MACE-MPA-0 (machine-learned potential) gives TiCoCu [Cmcm, #63] an energy of formation of -0.3 eV per atom.